At the PBE0-D3(BJ)/SMD//B3LYP-D4 with 12 explicit outer waters level, the uptake of one C4H4O4 molecule by [Ti(OH)4(H2O)2](aq) to produce [TiO(C4H2O4)(H2O)3](aq) with loss of 2 H2O (ligand, in any protonation state: maleate) (remark: not checked against measurements, and ωB97M-V/SMD's mean absolute error on binding constants is 1.8 log units) shows a log10 of the equilibrium constant at 25 °C of 6.8.